Simulation summary

| formula | symmetry | theory | result |
|---|---|---|---|
| Ba$_{2}$ScBi$_{2}$ | No. 72 | r2SCAN+rVV10 | Ba 5d PDOS at E$_{F}$ (states/eV/Ba atom) 0.23; Sc 3d PDOS at E$_{F}$ (states/eV/Sc atom) 0.68; Bi 6s PDOS at E$_{F}$ (states/eV/Bi atom) 0.003; Bi 6p PDOS at E$_{F}$ (states/eV/Bi atom) 0.018 |
| Sc$_{5}$HfP$_{6}$ | No. 12 | DFT (r2SCAN) | bulk modulus B 110 GPa |
| C14 Laves phase NbFe$_{2}$ | - | DFT (r2SCAN) | mean Bader charge on niobium atoms 0.83 e; mean Bader charge on iron atoms -0.42 e |
| Nb3Fe8Rh | P3m1 | DFT (r2SCAN) | Rh local moment 0.65 μ_B |
| ThPb | No. 141 | DFT (r2SCAN) | calculated band gap with SOC 0.00 eV |
| Ca3Ir2Ge4 | C2/m | DFT (r2SCAN) | CIELAB lightness 72; CIELAB a* -2; CIE 1976 b* coordinate 1; C* 2 |
| Y2CoIrGa | Imm2 | DFT (r2SCAN) | Y local moment -0.06 μ_B; Co local moment 1.25 μ_B; Ir local moment 0.12 μ_B |
| Y$_{4}$MgV$_{3}$O$_{12}$ | No. 2 | r2SCAN+U | elastic tensor component C$_{24}$ -0.9 GPa; elastic tensor component C$_{25}$ -1.8 GPa; elastic tensor component C$_{26}$ 9.1 GPa; elastic tensor component C$_{34}$ 9.7 GPa; elastic tensor component C$_{35}$ 4.3 GPa; elastic tensor component C$_{36}$ 2.9 GPa |